{"formula": "Hg₃Zn₃S₅Te", "sg": "P3m1, No. 156", "xc": "DFT-r2SCAN", "remark": "doubtful", "formation enthalpy [eV/atom]": -0.49}